Calculated properties

r²SCAN gives intermetallic CoPtCu$_2$Al$_4$ (space group No. 99) (remark: doubtful: it relaxed to a cell whose proportions differ from the given one's by over 8%) a K$_0$ of 158 GPa.
MACE-MPA-0 (machine-learned potential) predicts that intermetallic Hf$_2$TiRu (space group No. 123) has a K$_0$ of 143 GPa.